Calculated properties

formula; space group; case; method; remark; result; measured
LaAl2Ge2; P-3m1; neutral La vacancy, under -1.5% of biaxial strain in the (0001) plane, 45-atom cell; PBEsol; -; electronic DOS in a window of about ±0.4 eV centered on the Fermi energy 0.318 states/eV per atom; -
HfWO4; Cmmm; -; r²SCAN; -; electronic DOS in a window of about ±0.4 eV centered on the Fermi energy 0.626 states/eV per atom; -
palladium platinum germanide (PdPtGe); Cm; -; PBEsol; -; electronic DOS in a window of about ±0.4 eV centered on the Fermi energy 0.210 states/eV per atom; -
Ru11Rh; Amm2; neutral Ru vacancy (site 8 of 8), 36-atom cell; PBEsol; -; electronic DOS in a window of about ±0.4 eV centered on the Fermi energy 0.882 states/eV per atom; -
Si2GeC; P1; -; PW91; -; electronic DOS in a window of about ±0.4 eV centered on the Fermi energy 0.088 states/eV per atom; -
B2 ScRu; Pm-3m; -; PBE; -; "electronic DOS in a window of about ±0.4 eV centered on the Fermi energy 0.887 states/eV per atom; Hill shear modulus 55.37 GPa; Young's modulus (Voigt–Reuss–Hill average) 147.3 GPa; elastic stiffness constant C11 245.5 GPa; elastic stiffness constant C12 93.57 GPa; elastic stiffness constant C44 44.73 GPa"; Young's modulus = 155 GPa (B2)
Rb-Hg compound Rb2Hg7; P-3m1; -; RPBE+D3; -; electronic DOS in a window of about ±0.4 eV centered on the Fermi energy 0.353 states/eV per atom; -
calcium nitride (CaN2); I4/mmm; -; r²SCAN; -; electronic DOS in a window of about ±0.4 eV centered on the Fermi energy 0.455 states/eV per atom; -
OsO2; P42/mnm; neutral Os vacancy, 24-atom cell; PBEsol; -; electronic DOS in a window of about ±0.4 eV centered on the Fermi energy 0.616 states/eV per atom; -
tantalum titanium silicide (TaTi3Si4); Pmmm; -; optB88-vdW; -; electronic DOS in a window of about ±0.4 eV centered on the Fermi energy 0.584 states/eV per atom; -
L21 Co2FeAl; -; Cr on the Fe site (Cr_{Fe}), sublattice concentration 1/8; PBEsol; -; "electronic DOS in a window of about ±0.4 eV centered on the Fermi energy 0.514 states/eV per atom; total spin moment per cell 37.68 μB; maximum local spin moment 2.704 μB"; -
MgNi4S8; R-3m; Zn substituting for Ni (site 2 of 2), 1 in 8; r²SCAN; doubtful; electronic DOS in a window of about ±0.4 eV centered on the Fermi energy 0.322 states/eV per atom; -
Sr4Sn2BiSbP4; Fmm2; Ba substituting for Sr (next to 5 P and 1 Sn), 1 in 8; PBE; -; electronic DOS in a window of about ±0.4 eV centered on the Fermi energy 0.319 states/eV per atom; -
tantalum palladium selenide (Ta2PdSe6); -; Cl on the Se site (Cl_{Se}) (site 3 of 3) in a sheet, doped with 5.56% chlorine; PBEsol; -; electronic DOS in a window of about ±0.4 eV centered on the Fermi energy 0.203 states/eV per atom; -
TaSiC2; P3m1; P on the C site (P_{C}) (next to 3 Si and 1 Ta), doped with 25% phosphorus; PBEsol; -; electronic DOS in a window of about ±0.4 eV centered on the Fermi energy 0.249 states/eV per atom; -
hafnium titanium nitride (HfTiN); Cmmm; neutral missing N atom (v_{N}) (next to 4 Hf and 2 Ti), 24-atom supercell; WC; -; electronic DOS in a window of about ±0.4 eV centered on the Fermi energy 0.571 states/eV per atom; -
Fe-Pt-Pd-Ni compound Fe2Pt3PdNi2; Cmmm; -; PBEsol; -; "electronic DOS in a window of about ±0.4 eV centered on the Fermi energy 0.939 states/eV per atom; spin polarisation of the electronic states near the Fermi level -47.69 %; maximum local spin moment 3.218 μB"; -
Be3CuO4; Amm2; Cl substituting for O (next to 4 Be), 1 in 16; PBE; doubtful; "electronic DOS in a window of about ±0.4 eV centered on the Fermi energy 0.223 states/eV per atom; spin polarisation of the electronic states near the Fermi level -53.65 %"; -
HfTi3Si3Ge; Pm; -; PBE; -; electronic DOS in a window of about ±0.4 eV centered on the Fermi energy 0.407 states/eV per atom; -
Mg5Au; R32; Pt substituting for Au, 1 in 4; r²SCAN; doubtful; electronic DOS in a window of about ±0.4 eV centered on the Fermi energy 0.322 states/eV per atom; -
ScSbSeTe2; R3m; Cl substituting for Te (next to 3 Sc), 7.14% Cl; PBE+D3(BJ); -; electronic DOS in a window of about ±0.4 eV centered on the Fermi energy 0.175 states/eV per atom; -
vanadium molybdenum nitride (VMoN2); P-3m1; O on the N site (O_{N}), sublattice concentration 1/18; PBEsol; -; electronic DOS in a window of about ±0.4 eV centered on the Fermi energy 0.474 states/eV per atom; -
Au-Cu-Sn compound Au5CuSn6; P-3m1; neutral missing Sn atom (v_{Sn}) (site 1 of 3), 36-atom supercell; r2SCAN+rVV10; -; electronic DOS in a window of about ±0.4 eV centered on the Fermi energy 0.340 states/eV per atom; -
Mg4Ag3Au; Im-3m; neutral Mg-on-Au antisite, 64-atom cell; r²SCAN; -; electronic DOS in a window of about ±0.4 eV centered on the Fermi energy 0.271 states/eV per atom; -
TiMoS2Se2; P3m1; I on the Se site (I_{Se}) (site 1 of 4), sublattice concentration 1/12; PBE+D3(BJ); doubtful; electronic DOS in a window of about ±0.4 eV centered on the Fermi energy 0.312 states/eV per atom; -
InGa2AsSb2; P3m1; Se on the As site (Se_{As}), sublattice concentration 1/4; PBEsol; -; electronic DOS in a window of about ±0.4 eV centered on the Fermi energy 0.143 states/eV per atom; -
Au-Cd compound AuCd; R-3m; neutral missing Cd atom (v_{Cd}), 32-atom supercell; WC; -; electronic DOS in a window of about ±0.4 eV centered on the Fermi energy 0.288 states/eV per atom; -
GeSiCSn; P3m1; -; PBEsol; -; electronic DOS in a window of about ±0.4 eV centered on the Fermi energy 0.098 states/eV per atom; -
Li-Pt-Pb compound Li6PtPb2; P-62m; Ge on the Pb site (Ge_{Pb}), sublattice concentration 1/6; LDA; doubtful; electronic DOS in a window of about ±0.4 eV centered on the Fermi energy 0.253 states/eV per atom; -
Ta2W2Ge3Si5; Pm; -; rSCAN; -; electronic DOS in a window of about ±0.4 eV centered on the Fermi energy 0.242 states/eV per atom; -
Cd-Au-Ag compound Cd2AuAg; Fm-3m; -; RPBE; -; electronic DOS in a window of about ±0.4 eV centered on the Fermi energy 0.264 states/eV per atom; -
WSiC2; P3m1; -; LDA; -; electronic DOS in a window of about ±0.4 eV centered on the Fermi energy 0.353 states/eV per atom; -